DFT results

We ran r²SCAN on MgCd4O5 in C2/m and found that its modulus of elasticity in shear is 60 GPa and its elastic modulus is 159 GPa.